{"formula": "ZrSrTeO6", "sg": "P312", "case": "at 6 GPa", "xc": "PBEsol", "median energy of optical transitions [eV]": 8.918}
{"formula": "γ-silicon nitride", "sg": "Fd-3m", "case": "+3% biaxial strain in the (111) plane, other dimensions held", "xc": "PBEsol", "median energy of optical transitions [eV]": 9.294, "ΔE vs. the undeformed cell [meV atom⁻¹]": 35.75, "average in-plane stress (tensile positive) [GPa]": 21.77}